An In atom (neighbours O at 2.09, 2.10, 2.16, 2.17 and 2.17 Å; nearest metal In at 3.22 Å; 2.23 Å from the defect) at an O vacancy (charge +1; the missing O was bonded to 2 In and 1 Ga; nearest metals Ga at 1.9 Å, In at 2.2 Å, In at 2.6 Å, In at 3.5 Å and In at 3.7 Å) in a-In–Ga–Zn–O with cation ratio In:Ga:Zn = 3:1:1 was studied in LAK on r2SCAN geometries (remark: not checked against measurements; a learned potential made the glass; it may ionize in a larger cell; the isotropic part lacks core polarization; this form is never the stable one in HSE06), where its A$_{iso}$(¹¹⁵In) equals 160 MHz, its smallest-magnitude eigenvalue of the In-115 hyperfine matrix equals 151 MHz, its intermediate-magnitude principal value of the ¹¹⁵In hyperfine tensor equals 153 MHz and its A$_{max}$(¹¹⁵In) (hyperfine principal value of largest magnitude) equals 178 MHz.
CH$_{3}$O adsorbed on the Mo(110) surface was studied in rev-vdW-DF2 (remark: this method missed its lab check), where its formation energy referenced to gas-phase CH$_{4}$, H$_{2}$O and H$_{2}$ equals -0.54 eV.
An In atom (bonded to 5 O; 3.96 Å from the defect) at an O vacancy holding two H (charge +2; as one H on metal and a hydroxyl; the missing O was bonded to 2 In and 2 Zn; nearest metals In at 1.9 Å, In at 2.1 Å, Zn at 2.4 Å, Zn at 3.1 Å and Ga at 3.6 Å) in low-density amorphous InGaZnO$_{4}$ (5.53 g/cm³) was studied in HSE06 on r2SCAN geometries (remark: such values missed their lab check, which had only other elements; a learned potential made the glass), where its QCC C_Q for In-115 equals 317 MHz.
ZrP (Fm-3m) ((110) top surface, current along [1-10], single crystal with fully diffuse surfaces) was studied in r2SCAN + a Boltzmann size-effect model (remark: not checked against measurements; its bulk resistivity comes from a calculation that missed its lab check), where its resistivity of a 5 nm wide square wire at 295 K equals 46.8 μΩ-cm, its resistivity of a 10 nm wide square wire at 295 K equals 36.6 μΩ-cm and its resistivity of a 20 nm wide square wire at 295 K equals 31.9 μΩ-cm.
The reaction [C5H7O2]* + HfCp2Cl2 → Cl* + [C5H7O2]Hf(C5H5)2Cl* (HfCp2Cl2 = dichlorobis(cyclopentadienyl)hafnium) at a full inhibitor layer of acetylacetone (enol) (bound by Hacac + OH* → C5H7O2* + H2O; 3.3 per nm²) on amorphous HfO$_{2}$ with 6.7 OH/nm² (1.19 nm² supercell) was studied in HSE06-D3(BJ)//r2SCAN+rVV10 (remark: not checked against measurements; one patch of a glass that a learned potential made), where its E(adsorbed products) − E(separated reactants) equals 0.02 eV.
the reaction HCl* + O* → OH* + Cl* on Ir(111) was studied in optB88-vdW//rev-vdW-DF2 (remark: the same calculation in rev-vdW-DF2 missed its lab check), where its reaction barrier referenced to the separately adsorbed reactants equals 0.07 eV.
electron-impact dissociative attachment of ReI$_{3}$ gas forming ReI$_{2}$ and I⁻ was studied in r2SCAN-D4//ωB97X-D3(BJ) (remark: not checked against measurements), where its 0 K thermochemical threshold energy equals -0.69 eV.
Within PBEsol + non-self-consistent spin-orbit coupling on rescaled r2SCAN geometries, a freestanding (11$\bar{2}$0) thin film (t = 0.27 nm) of Ru (P6$_{3}$/mmc) (d = 2 ML, current parallel to [0001], T = 300 K) (remark: not checked against measurements; functionals differ widely on its moments) is found to have a Sharvin conductance per unit width of 3.86 G₀/nm, a conductance per unit cross-section in the ballistic limit of 1.11 ×10¹⁵ S/m², a ballistic conductance per unit area relative to bulk of 0.669 and a bulk-normalized conductivity (CRTA, same τ as bulk) of 0.219.
An In atom (neighbours O at 1.99, 2.02, 2.10 and 2.10 Å; nearest metal Zn at 3.17 Å; 3.18 Å from the defect) at interstitial H (charge 0; as H on metal; nearest metals Zn at 1.7 Å, Zn at 2.8 Å, Ga at 2.9 Å, In at 3.2 Å and In at 3.3 Å) in a-In–Ga–Zn–O with cation ratio In:Ga:Zn = 2:1:2 was studied in r²SCAN (remark: a learned potential made the glass; the structure isn't a minimum in HSE06; this form is never the stable one in HSE06), where its site-projected s spin magnetisation (PAW sphere) equals -0.001 electrons, its p-electron spin moment of the atom within its PAW sphere equals -0.001 electrons and its atomic d spin population ρ$_{d}$ within the PAW radius equals 0.000 electrons.
An O atom (bonded to 2 In and 1 Ga; 2.63 Å from the defect) at an O vacancy holding one H (charge -1; as H on metal; the missing O was bonded to 2 In, 1 Ga and 1 Zn; nearest metals In at 1.5 Å, In at 1.8 Å, In at 2.6 Å, In at 2.8 Å and Ga at 3.4 Å) in a-In–Ga–Zn–O with cation ratio In:Ga:Zn = 2:3:1 was studied in HSE06 on r2SCAN geometries (remark: such values missed their lab check; a learned potential made the glass; metals trap two of the electrons, and in HSE06 such forms are almost never as stable as charge +1), where its C_Q (e²qQ/h) of ¹⁷O equals 4.28 MHz.
The reaction SiH2(g) + Cl* → SiH2Cl* (insertion in a surface bond) at a surface Si atom on Cl-covered Si(001)-2×1 (2.36 nm² cell) was studied in r2SCAN+rVV10 (remark: a structure isn't fully relaxed), where its zero-point correction to ΔE$_{rxn}$, from the separated reactants to the product equals 0.18 eV.
Within r2SCAN+rVV10, a free-standing (110) film of 8 cation layers cut from tetragonal (P42/nmc) Hf0.5Zr0.5O2 (indexed on a 3.6 × 3.6 × 5.2 Å cell, Hf and Zr in alternate planes, bare) (remark: not checked against measurements; it may have no barrier to the lower form; only metastable) is found to have a cation layer 1 effective coordination number (layers numbered from the surface, mean of top and bottom) of 4.9, a cation layer 2 effective coordination number (layers numbered from the surface, mean of top and bottom) of 6.3, a cation layer 3 effective coordination number (layers numbered from the surface, mean of top and bottom) of 6.5 and a cation layer 4 effective coordination number (layers numbered from the surface, mean of top and bottom) of 6.5.
the Σ9 (111)/(-1-15)[1-10] asymmetric tilt grain boundary in CsCl-type RuAl was studied in r²SCAN (remark: not checked against measurements), where its GBE equals 1.789 J/m^2 and its interfacial excess volume per unit area equals 0.25 Å.
Diffusion of the C$_{N}$-V$_{N}$ complex in wurtzite AlN (P6$_{3}$mc) (path: the lowest for long-range travel within one plane, charge 0) was studied in GGA-PBEsol (remark: a rival form or path lies close; not checked against measurements), where its activation volume for migration (positive when the barrier increases with pressure) equals 4.7 Å^3, its slope of migration energy vs. tensile biaxial strain in the (001) plane equals -25 meV/%, its minimum strain derivative of the migration barrier over orientations, uniaxial stress along [100] (tensile strain positive) equals -30 meV/% and its (∂E$_{m}$/∂ε)_max over orientations, uniaxial stress along [100], tension positive equals 28 meV/%.
the gas-phase dissociative electron attachment e⁻ + WOCl4(OMe2) → WCl4(OMe2) + O⁻ was studied in B2GP-PLYP-D3(BJ)//ωB97X-D3(BJ) (remark: not checked against measurements), where its 0 K thermochemical threshold energy equals 4.92 eV.
The initial uptake of tricarbonyl(trimethylenemethane)ruthenium with no inhibitor on bare C54-TiSi$_{2}$(001) vs. a-SiO$_{2}$ (4.1 OH/nm²) (precursor partial pressure 10 Pa) was studied in transition-state theory on r2SCAN+rVV10 (no better than guessing on published processes) (remark: this method missed its lab check on sticking probabilities; first steps on ideal surfaces, not a film's selectivity; one patch of a glass that a learned potential made; the reference surface relaxed to a lower form; the slab has a lower form; this approach missed its lab check on selectivity; uptake on TiSi2(001) may be too high), where its lg of the uptake rate on TiSi$_{2}$(001) relative to that on SiO$_{2}$, at 150 °C equals 7.6.